Calculated properties

The point defect V(Si)[0] (site 7 of 8) in triclinic Ni₂TiHfSi₈ (P1) (supercell of 36 atoms) was studied in DFT-HSE06, where its near-Fermi-level density of states (DOS, window half-width ≈ 0.4 eV) equals 0.311 states/eV per atom.
Within DFT (LDA), a neutral Ti-on-W antisite in TiNbWN3 (P3m1) (24-atom cell) is found to have a near-Fermi-level density of states (DOS, window half-width ≈ 0.4 eV) of 0.335 states/eV per atom.
Hg substituting for In (4-fold site) in MgLa2Zn4In3 (C222) (1 in 9) was studied in DFT (LDA), where its near-Fermi-level density of states (DOS, window half-width ≈ 0.4 eV) equals 0.417 states/eV per atom.
The point defect Ga(Pt) (next to 4 Al and 8 Pt) in tetragonal AlPt₆Sc (P4/mmm) (on 1 of 24 sublattice sites) was studied in SOGGA, where its near-Fermi-level density of states (DOS, window half-width ≈ 0.4 eV) equals 0.447 states/eV per atom.
The point defect Hf(Ni) in perovskite NiLaO₃ (R3̄c) (dopant: Hf, 25%) was studied in DFT-PBEsol, where its near-Fermi-level density of states (DOS, window half-width ≈ 0.4 eV) equals 0.247 states/eV per atom, its spin polarisation near the Fermi level equals 2.42 %, its total magnetic moment per cell equals 3.434 μ_B and its maximum local spin moment equals 1.054 μ_B.
Within DFT-PBEsol, a neutral Pd-on-Al antisite (11-fold site) in PdAl6Ge2 (P31m) (27-atom cell) is found to have a near-Fermi-level density of states (DOS, window half-width ≈ 0.4 eV) of 0.282 states/eV per atom.
Within r2SCAN+SOC, As substituting for Si (next to 2 Co and 2 Ni) in Co3NiSi8 (P4/mmm) (1 in 32) is found to have a near-Fermi-level density of states (DOS, window half-width ≈ 0.4 eV) of 0.248 states/eV per atom.
triclinic Al₁₁Co₇Ge (P1) (close dopant pair) was studied in DFT-r2SCAN, where its near-Fermi-level density of states (DOS, window half-width ≈ 0.4 eV) equals 0.468 states/eV per atom and its pair interaction energy E_int (negative values indicate attraction) equals 0.418 eV.
tetragonal PdNdSb₂ (P4/nmm) was studied in HISS, where its near-Fermi-level density of states (DOS, window half-width ≈ 0.4 eV) equals 0.446 states/eV per atom, its spin polarisation near the Fermi level equals -0.68 % and its maximum local spin moment equals 3.056 μ_B.
The point defect Bi(Pd) in B2 CuPd (on 1 of 16 sublattice sites) was studied in DFT-HSE06 (remark: doubtful), where its near-Fermi-level density of states (DOS, window half-width ≈ 0.4 eV) equals 0.201 states/eV per atom.
Within DFT-PBEsol, a neutral O vacancy (site 1 of 2) in SrW2O6 (C2/m) (27-atom cell) is found to have a near-Fermi-level density of states (DOS, window half-width ≈ 0.4 eV) of 0.124 states/eV per atom.
Within DFT (LDA), hexagonal InHf₄GeN₂ (P6̄m2) is found to have a near-Fermi-level density of states (DOS, window half-width ≈ 0.4 eV) of 0.382 states/eV per atom.
The point defect Zn(Rh) (12-fold site) in hexagonal Al₅Rh₂ (P6₃/mmc) (on 1 of 8 sublattice sites) was studied in DFT-HSE06, where its near-Fermi-level density of states (DOS, window half-width ≈ 0.4 eV) equals 0.211 states/eV per atom.
Within DFT-r2SCAN, Zr substituting for Hf in HfTa5N6 (P-3m1) (1 in 4) is found to have a near-Fermi-level density of states (DOS, window half-width ≈ 0.4 eV) of 0.291 states/eV per atom.
Within r2SCAN+SOC, the point defect Ag(Pt) in tetragonal Au₈Pt₄La (I4/mmm) (dopant: Ag, 25%) is found to have a near-Fermi-level density of states (DOS, window half-width ≈ 0.4 eV) of 0.332 states/eV per atom.
monoclinic Y₄CSeS₂ (P2/m) was studied in DFT-PBEsol, where its near-Fermi-level density of states (DOS, window half-width ≈ 0.4 eV) equals 0.279 states/eV per atom.
Within DFT-r2SCAN, tetragonal Ru₂NbTa (P4/mmm) is found to have a near-Fermi-level density of states (DOS, window half-width ≈ 0.4 eV) of 1.002 states/eV per atom and an energy relative to the composition-weighted average of TaRu and NbRu in their P4/mmm forms of 1.228 meV atom⁻¹.
The point defect V(Zr)[0] (site 2 of 3) in trigonal Zr₃TiC₂Sn₂ (P3m1) (supercell of 32 atoms) was studied in vdW-DF3-opt1, where its near-Fermi-level density of states (DOS, window half-width ≈ 0.4 eV) equals 0.377 states/eV per atom.
The point defect Ta(Hf) in tetragonal Hf₂Si (I4/mcm) (on 1 of 16 sublattice sites) was studied in HSE12s, where its near-Fermi-level density of states (DOS, window half-width ≈ 0.4 eV) equals 0.309 states/eV per atom.
Within DFT-PBEsol, tetragonal Sn₇C (P4̄m2) is found to have a near-Fermi-level density of states (DOS, window half-width ≈ 0.4 eV) of 0.280 states/eV per atom.
Ti3TaAl2C2 (P3m1) was studied in DFT-HSE06, where its near-Fermi-level density of states (DOS, window half-width ≈ 0.4 eV) equals 0.265 states/eV per atom.
A neutral Sr vacancy (site 2 of 2) in Sr8BiSb5 (I-4) (28-atom cell) was studied in DFT-HSE06, where its near-Fermi-level density of states (DOS, window half-width ≈ 0.4 eV) equals 0.657 states/eV per atom.
Within OFR2, tetragonal AlAuTi (I4mm) is found to have a near-Fermi-level density of states (DOS, window half-width ≈ 0.4 eV) of 0.595 states/eV per atom.
rhombohedral Sn₃Te₄ (R3̄m) was studied in MS2, where its near-Fermi-level density of states (DOS, window half-width ≈ 0.4 eV) equals 0.524 states/eV per atom.
Within r2SCAN+SOC, tetragonal Ga₃In₅Ba₂ (P4̄m2) is found to have a near-Fermi-level density of states (DOS, window half-width ≈ 0.4 eV) of 0.266 states/eV per atom.
Within DFT-r2SCAN, a neutral Pt vacancy in MgScPt (Pnma) (24-atom cell) is found to have a near-Fermi-level density of states (DOS, window half-width ≈ 0.4 eV) of 0.660 states/eV per atom.
Within v2-sregTM, the point defect Bi(Sn) (9-fold site) in trigonal Sn₅NiY₃ (P31m) (on 1 of 15 sublattice sites) is found to have a near-Fermi-level density of states (DOS, window half-width ≈ 0.4 eV) of 0.598 states/eV per atom.
Within DFT-r2SCAN, the point defect V(In)[0] (next to 4 Ca and 8 In) in tetragonal In₅AgCa₂ (I4/mmm) (supercell of 32 atoms) is found to have a near-Fermi-level density of states (DOS, window half-width ≈ 0.4 eV) of 0.468 states/eV per atom.
Within DFT-HSE06, the point defect V(Cu)[0] in rhombohedral Al₄CuNi₂Co (R3̄m) (supercell of 32 atoms) is found to have a near-Fermi-level density of states (DOS, window half-width ≈ 0.4 eV) of 0.253 states/eV per atom.
The point defect Ta(Zr) (next to 6 Hf and 6 Zr) in hexagonal Zr₂Hf (P6̄2m) (dopant: Ta, 3.12%) was studied in DFT-HSE06, where its near-Fermi-level density of states (DOS, window half-width ≈ 0.4 eV) equals 0.694 states/eV per atom.
The point defect Ni(Al) in tetragonal AlAu (I4/mcm) (on 1 of 16 sublattice sites) was studied in WC, where its near-Fermi-level density of states (DOS, window half-width ≈ 0.4 eV) equals 0.319 states/eV per atom.
The point defect Mn(Nb) in rhombohedral Nb₂Ta₃Hf₂C₇ (R3̄m) (dopant: Mn, 25%) was studied in DFT-r2SCAN, where its near-Fermi-level density of states (DOS, window half-width ≈ 0.4 eV) equals 0.274 states/eV per atom, its spin polarisation near the Fermi level equals -1.93 %, its total magnetic moment per cell equals 2.518 μ_B and its maximum local spin moment equals 2.626 μ_B.